Computed values

At the LDA level, Sr and Si co-doped wurtzite AlN (12.5% and 12.5% of cation sites, respectively) (cell and ions relaxed to zero stress, one Al36Sr6Si6N48 SQS cell, single ferroelectric domain) (remark: not checked against measurements) shows a piezoelectric coefficient e33 of 1.23 C m⁻², a piezoelectric coefficient e31 of -0.47 C m⁻², a piezoelectric coefficient e15 of -0.42 C m⁻² and a piezoelectric modulus e31,f of a laterally clamped film of -0.88 C m⁻². At the harmonic transition-state theory on r²SCAN+rVV10//rev-vdW-DF2 level, the reaction H2* + F* → HF* + H* on Si-terminated tetragonal MoSi2(112) (remark: the same calculation in rev-vdW-DF2 missed its lab check on barriers) shows a log10 k_fwd (s⁻¹ per site, unit coverages) at 200 °C of -8.5, a log10 k_fwd (s⁻¹ per site, unit coverages) at 300 °C of -5.4, a log10 k_fwd (s⁻¹ per site, unit coverages) at 400 °C of -3.3 and a lg(k_rev/s⁻¹) at 300 °C, site-normalised, unit coverages of 5.6. According to r²SCAN+rVV10 on rescaled rev-vdW-DF2 geometries, Al in place of one Ta atom 4.6 Å below the Ta(110) surface (remark: the same calculation in rev-vdW-DF2 missed its lab check on pure metals) has a substitution energy of Al for Ta relative to bulk Al and bulk Ta of -0.44 eV. At the RPA@PBEsol//r²SCAN+rVV10 level, NH3 adsorbed at the bare (-111) face of monoclinic ZrO2 (molecularly adsorbed at 0.75 per nm²) (remark: not checked against measurements) shows an E_ads (negative for stable adsorption) of -1.23 eV. At the rev-vdW-DF2 level, Zn(C2H5)2 adsorbate on the bare W(110) surface (molecularly adsorbed at 0.88 per nm²) (remark: the same calculation in r2SCAN+rVV10 missed its lab check; at best metastable, as a reacted form is lower in r2SCAN+rVV10) shows an E_ads (negative for stable adsorption) of -1.81 eV. At the r²SCAN+rVV10 level, nonpolar orthorhombic Pbcn HfO2 co-doped with 6.25 cat.% Al and 3.12 cat.% Ti and charge-compensated by vacancies on 1.56% of the oxygen sites (cell and ions relaxed to zero stress, single Hf29Al2TiO63 SQS cell) shows a volume per cation site of 35.55 Å^3. At the r²SCAN ΔSCF on r²SCAN+rVV10 geometries level, an O atom (in C5O5W; bonded to C; one of 2 alike) of the adsorbed product of the step W(CO)6 → W(CO)5* + CO* on clean (110) surface of molybdenum (adsorbate coverage of 0.89 per nm²) (remark: its lab check passed, but had no case like this; the product may have lower forms) shows an O 1s core-level binding energy relative to EF (calibrated against one experimental peak) of 532.44 eV. At the B3LYP-D4/C-PCM level, the second transition state in the aqueous cleavage of the Si-O bond of Si(OH)3-OPO(OH)2 (a cluster model of phosphosilicate glass) by HF (3 further explicit waters, etchant at 1 mol/L, associative path; at this point: Si-O breaks) shows a silicon–oxygen separation along the bond to the leaving group of 2.303 Å and an absolute value of the imaginary frequency of 133 cm⁻¹. At the r2SCAN level, ZrO2 in the antipolar Pbca structure with a cation-site Sn doping level of 37.5% (cell and ions relaxed to zero stress, single Zr20Sn12O64 SQS cell) (remark: not checked against measurements; the monoclinic phase is strongly distorted) shows a relative energy with respect to the monoclinic phase of 77.9 meV per formula unit. At the ωB97M-V//ωB97X-D3(BJ) level, the gas-phase dissociation Zr(OiPr)3⁺ → Zr(OiPr)2 + OiPr⁺ (rearranged) (remark: not checked against measurements; a ground state's spin is unsure; spin-contaminated) shows a reaction energy for dissociation at 0 K of 5.13 eV. According to HSE06 on r²SCAN geometries, an O atom (neighbours Ga at 1.80 Å (which has 3 O), Zn at 1.89 Å (4 O), In at 2.05 Å (6 O); 2.61 Å from the defect) at an O vacancy (charge +1; the missing O was bonded to 2 In and 1 Ga; nearest metals Ga at 1.8 Å, In at 2.0 Å, In at 2.5 Å, Ga at 3.5 Å and In at 3.5 Å) in a-InGaZnO4 cooled at a rate of 270 × 10¹² K/s (remark: a learned potential made the glass; this form is never the stable one in HSE06) has an integrated s spin density within the atom's PAW sphere of 0.007 electrons and a spin-up minus spin-down p occupancy of the atom's PAW sphere of 0.062 electrons. At the B2GP-PLYP-D3(BJ)//ωB97X-D3(BJ) level, the gas-phase dissociative electron attachment e⁻ + InMe2(SMe) → InMe2⁻ + SMe (remark: not checked against measurements) shows a thermochemical onset at 0 K of 1.89 eV. At the r²SCAN+rVV10 level, r-TiO2 (rutile phase) (epitaxial (001) film, 0% in-plane biaxial strain, P42/mnm symmetry) (remark: not checked against measurements) shows an elastic strain energy relative to the stress-free state of 0.0 meV per formula unit and an average biaxial stress (+ tensile, − compressive) of 0.0 GPa. According to PBE0-D3(BJ)//ωB97X-D3(BJ), the gas-phase dissociation Se(SiMe3)Cl → SeCl + SiMe3 (remark: not checked against measurements) has a BDE(0 K) of 3.30 eV. According to r²SCAN+rVV10, a Cl atom (bonded to Al; accepting an H bond from O; one of 3 alike) of intact adsorbed AlCl3 on O-terminated TiN(111) (1 ML of O on the sites of the next N layer, with H on one third of the O atoms) (adsorbate coverage of 1.08 per nm²) (remark: an idealized termination) has a bond length d(Cl-Al) of 2.15 Å, an acceptor···H separation in the H bond accepted from O–H of 1.99 Å and a vertical position with respect to the top non-H surface atom prior to adsorption of 2.7 Å. At the r2SCAN level, the carbon–magnesium complex (C_{Si}–Mg_{Si}) in beta-Si3N4 [P63/m] (q = 0) shows a QTAIM charge of a single N atom 0.8 Å away from the defect centre of -1.81 e, a QTAIM charge of a single N atom 2.0 Å away from the defect centre of -1.86 e, a QTAIM charge of a single N atom 2.4 Å away from the defect centre of -2.28 e, a QTAIM charge of a single Si atom 2.5 Å away from the defect centre of 3.08 e, a QTAIM charge of a single N atom 2.5 Å away from the defect centre of -1.51 e and a QTAIM charge of a single Si atom 2.6 Å away from the defect centre of 3.07 e.